First-principles data

With ωB97M-V/SMD//B3LYP-D4, we obtain for the first transition state in the aqueous cleavage of the Si-Si bond of SiF3-SiH3 (a cluster model of silicon) by HF2⁻ with NH4⁺ (3 further explicit waters, etchant at 1 mol/L, its parts already together, associative path; at this point: Si-F forms and H transfer) a bond order (Wiberg) of the Si–Si linkage to the departing fragment of 0.93, an IAO atomic charge at the Si centre of 1.65 e, an IAO-derived partial atomic charge on the Si being displaced of 0.35 e and a Wiberg bond index (WBI) for the incipient Si–F bond of 0.18.